DFT results

trigonal NbSnS₂Se₂ (P3̄m1, trigonal), biaxial ε∥ = -1.2%, (0001) plane by r2SCAN+D3(BJ) → lowest ω_opt(Γ) (< 0 if imaginary) 28.54 cm⁻¹
CaBePH (P3m1) by PBEsol → lowest ω_opt(Γ) (< 0 if imaginary) 228.7 cm⁻¹
tetragonal BaAg₂S₂ (I4₁/amd, tetragonal) by HSE06 → theoretical lowest direct bandgap 3.248 eV
BaSrSbF (P4/nmm) by EV93 → theoretical energy gap 1.11 eV